With PBE, we obtain for BaSrTi2O6 (space group R3m) (remark: doubtful: the cell and its end members may not have kept one structure) a BaTiO3–SrTiO3 mixing energy (R3m endmembers as reference) of 7.594 meV/atom.